Simulation summary

r²SCAN+rVV10 predicts that Y₂BiAs (#194) has a bare conduction-electron plasma energy Ep of 2.30 eV, a smallest principal value of unscreened ħω_p of 1.80 eV, a lowest-energy plasmon of 15.51 eV, a solar absorptivity of the opaque material of 61 %, a luminous transmittance of a 10 nm thick film of 37 % and a bandwidth of hyperbolic dispersion of 0.00 eV.
r2SCAN meta-GGA gives Ta₃PdAg (#107) an elastic modulus c11 of 259 GPa, an elastic modulus c12 of 178 GPa, an elastic modulus c13 of 150 GPa, an elastic modulus c33 of 252 GPa, an elastic modulus c44 of 95.0 GPa and an elastic modulus c66 of 106 GPa.
r2SCAN meta-GGA predicts that SrCu₂GaAl₂ (#63) has a G-modulus of 54.1 GPa, a modulus of elasticity in tension of 132 GPa, a Poisson's ratio σ of 0.22, a density ρ of 5.16 g cm⁻³, a K of 76.6 GPa and a universal elastic anisotropy index of 0.27.
r2SCAN meta-GGA gives Ag₃B₅O₉ (#19) a G-modulus of 47.3 GPa, a modulus of elasticity in tension of 119 GPa, a Poisson's ratio σ of 0.26, a density ρ of 4.96 g cm⁻³, a K of 78.9 GPa and a universal elastic anisotropy index of 0.28.
r2SCAN meta-GGA predicts that Ni₃ZnGa₃ (#230) has a formation energy of -0.39 eV/atom.
r²SCAN+rVV10 gives Sr₁₀Bi₃Sb₃ (#189) a n(Bi 6s) per atom summed over filled states of 1.8, a Bi 6s-band center vs. EF (occupied states) of -10.82 eV, a n(Bi 6p) per atom summed over filled states of 4.9, a Bi 6p-band center vs. EF (occupied states) of -2.24 eV, a n(Sb 5s) per atom summed over filled states of 1.8 and a Sb 5s-band center vs. EF (occupied states) of -9.18 eV.
r2SCAN meta-GGA gives NiPd3Se4 (P42/m) an interband ε2 at 3 eV of 12 and an interband ε2 at 5 eV of 7.2.
r2SCAN meta-GGA predicts that V₅Ru₆Zn (#65) has an elastic modulus c44 of 118 GPa, an elastic modulus c55 of 120 GPa and an elastic modulus c66 of 100 GPa.
r2SCAN meta-GGA predicts that SrLa₅Ag₆ (#65) has an ε′(633 nm) of -1.7 and an imaginary part of the dielectric function at 633 nm of 11.
r²SCAN+rVV10 gives CsCrP₂Se₂S₅ (#5) an effective hole mass along a direction tilted 4° from the normal to the b–c plane of 4.3 m0, an effective hole mass along a direction tilted 4° from the c axis of 5.5 m0 and an effective hole mass parallel to b of 21 m0.
r2SCAN meta-GGA predicts that HfTi2Ta (P4/mmm) has a CIELAB lightness L* of 72, an a* value of 7, a b* value of -1 and a CIE 1976 a,b chroma of 8.
r2SCAN meta-GGA gives ScMo₂O₇F (#13) a bulk modulus B0 of 115 GPa.